Computed values

compound; space group; functional; elastic Debye temperature θ_D [K]
Ba4CaO5; I4/m; PBEsol; 322.9